r2SCAN meta-GGA run on LaNi2Si2N (space group I4/mmm) finished: magnitude of the N quadrupole coupling constant = 0.137 MHz, highest-frequency N NQR line = 0.103 MHz
r2SCAN+rVV10 run on C6H12MgO14P2 (space group P-1) finished: G = 17.7 GPa, elastic modulus (E) = 44.0 GPa, Poisson's ratio σ = 0.24, density = 2.08 g/cc, inverse volume compressibility = 24.4 GPa, elastic anisotropy index Aᵁ = 2.0
r2SCAN meta-GGA run on Nb3S4 (space group P6_3/m) finished: average Bader volume of Nb = 13.2 Å3, average Bader volume of S = 22.4 Å3
r2SCAN meta-GGA run on CuSbS (space group Pnma) finished: volume-normalised absorption cross-section of a small spherical particle in water over 400–700 nm = 9.8 μm²/μm³, volume-normalised absorption cross-section of a small spherical particle in water over 700–1350 nm = 2.7 μm²/μm³
r2SCAN+U run on Rb4BiPu3O12 (space group P-1) finished: Pu 6d orbital occupancy per atom = 1.6, occupied Pu 6d band center relative to the valence band maximum = -3.46 eV, Pu 5f orbital occupancy per atom = 4.8, occupied Pu 5f band center relative to the valence band maximum = -1.94 eV, O 2p orbital occupancy per atom = 4.7, occupied O 2p band center relative to the valence band maximum = -2.51 eV
r2SCAN meta-GGA run on Gd6Al2GeS14 (space group P3) finished: Gd 5d orbital occupancy per atom = 1.8, Gd 4f orbital occupancy per atom = 7.1, occupied Gd 4f band center relative to the valence band maximum = -4.38 eV, Al 3p orbital occupancy per atom = 1.6, Ge 4s orbital occupancy per atom = 1.2, occupied Ge 4s band center relative to the valence band maximum = -10.12 eV
r2SCAN+U run on Fe3Pu(BO3)4 (space group C2) finished: m_e* (DOS) = 33 m_e, N_C (300 K) = 4.7e+21 per cm³, CB1–CB2 separation within the CBM spin channel = 0.01 eV, hole density-of-states effective mass = 25 m_e, 300 K effective density of valence-band states N_V = 3.2e+21 per cm³, energy offset ΔE to the next same-spin valence band = 0.20 eV
r2SCAN meta-GGA run on Y2MnCo2 (space group Immm) finished: shortest Co–Co bond length = 2.30 Å, closest Mn–Co contact distance = 2.56 Å, closest Y–Co contact distance = 2.91 Å